Calculations on cesium azide [P4/mmm] with SCAN yield a volume per atom of 23 A^3/atom.

Calculations on NiPd₂RuGe₂ [P4̄m2] (uniaxially strained by +1% along [001]) with PET-OMat-S (machine-learned potential) yield a min. optical phonon freq. at Γ (imag. as negative) of 70.46 1/cm.

With HSE06+D3, we obtain for B₂Cl₃I₃ [Pm] a calculated direct band gap of 4.404 eV.

Calculations on TiPtAl2 [P4/mmm] with LDA yield an electronic density of states near the Fermi level (within about 0.2 eV) of 0.504 states/eV per atom and an average Fermi velocity of 4.737 10⁵ m/s.